First-principles data

Cu2InAlSe4 (space group I-4, no. 82) (+1.5% biaxial strain in the (001) plane, other dimensions held) was studied in TASK, where its calculated band gap equals 1.10 eV.
Within PBEsol, cotunnite HfO2 (space group Pnma) is found to have a direction-averaged optical dielectric constant of 5.782 and a n∞ (orientational average) of 2.405. Experiment gives HfO2 (phase not stated) an electronic permittivity of 4 (from refractive index squared) and a refractive index of 1.95 (infrared).
Within PBEsol, K2Li4BiAs (space group Pmm2, no. 25) is found to have an atomic volume of 25.6 Å³/atom.
Within HSE06, La2RuPtSi6 (space group Amm2, no. 38) is found to have a bulk modulus of 127 GPa.
Hg2Cd3S2Te3 (space group Imm2, no. 44) was studied in PBEsol, where its atomic volume equals 30.3 Å³/atom.
dicobalt nitride (space group Pnnm, no. 58) was studied in r2SCAN, where its distance from nitrogen to the furthest atom in its first coordination sphere equals 1.880 Å.
Cs3Rb5Te4 (space group Pm, no. 6) was studied in r²SCAN+D3(BJ) (remark: doubtful: it includes the strain energy of another functional's geometry), where its formation enthalpy equals -1.22 eV/atom.
zincite (zinc oxide) (-1% biaxial strain in the (10-10) plane) was studied in HSE06, where its lowest Γ-point phonon frequency excluding acoustic modes (imaginary reported as negative) equals 97.56 1/cm.
Within MACE-MPA-0 (machine-learned potential), Na3SbTe3 (space group R3m, no. 160) (remark: doubtful: it relaxed to a cell whose proportions differ from the given one's by over 8%) is found to have a formation enthalpy of -0.63 eV/atom.
Within PET-OMat-S (machine-learned potential), Y2ScN2 (space group Cm, no. 8) is found to have an aggregate shear-wave velocity VS of 3.218 km s⁻¹ and an elastic Debye temperature θD of 414.7 K.
Ti2V2Ru (space group R-3m, no. 166) was studied in HSE06, where its atomic volume equals 14.3 Å³/atom.
Within r2SCAN, Ni3InSn2 (space group P6/mmm, no. 191) (-3% biaxial strain in the (0001) plane) is found to have an a-axis lattice constant of 5.118 Å, a c lattice constant of 4.303 Å, a ρ_calc of 8.986 g cm⁻³, a mean NN distance of 2.576 Å, a shortest Sn nearest-neighbour distance of 2.610 Å and a distance from tin to the furthest atom in its first coordination sphere of 2.610 Å.
AuCu2Zn (space group P4/mmm) was studied in r2SCAN (remark: doubtful: two programs disagree under PBEsol), where its c lattice constant equals 3.717 Å.
Within PBEsol, InAl3N4 (space group P3m1, no. 156) (at 8 GPa) is found to have an atomic volume of 11.2 Å³/atom.
Within PBEsol, Au4Ag (space group I4/mmm, no. 139) is found to have a lowest Γ-point phonon frequency excluding acoustic modes (imaginary reported as negative) of 48.57 1/cm, a basal-plane ρe-ph at 300 K of 2.515 μΩ cm, a phonon resistivity ρph parallel to c at T = 300 K of 3.141 μΩ cm, an electron-phonon coupling strength λ of 0.169 and an electron mean free path λ (300 K) of 34.76 nm.
CuCo3Pt2 (space group P2/m, no. 10) was studied in PBEsol, where its calculated band gap equals 0.00 eV.
HfTiAu2 (space group P4mm) (-2.25% biaxial strain in the (001) plane) was studied in optB88-vdW, where its atomic volume equals 18.0 Å³/atom.
Within r²SCAN0, Ge2SeTe (space group R3m, no. 160) (+3% uniaxial strain along [1-100], other dimensions held) is found to have a calculated Eg (direct) of 2.072 eV.
Within DD-RSH-CAM, Sr2OS (space group R-3m, no. 166) (on the lattice of Ba2OS) is found to have a calculated Eg (direct) of 4.100 eV.
Within rVV10, β-V2O5 (space group P21/m) (+1.2% uniaxial strain along [100]) is found to have a lowest Γ-point phonon frequency excluding acoustic modes (imaginary reported as negative) of 84.05 1/cm.
BaLaAgO4 (space group I4mm, no. 107) was studied in PBEsol, where its formation enthalpy equals -2.03 eV/atom.
Ca2Au2PSb (space group P3m1) (at 1 GPa) was studied in HSE06, where its calculated band gap equals 0.00 eV.
Within r2SCAN, K2Mg2PSb (space group P4mm, no. 99) is found to have a calculated band gap of 1.66 eV.
Within PBEsol, LaNiCu2 (space group R3m, no. 160) is found to have an elastic modulus C13 of 55.03 GPa, an elastic modulus C33 of 139.0 GPa, an elastic modulus C44 of 18.75 GPa, an isotropically averaged Drude plasma energy of 3.634 eV, an ωp (basal plane) of 4.072 eV and an intraband plasma frequency ωp (E ∥ c) of 2.540 eV.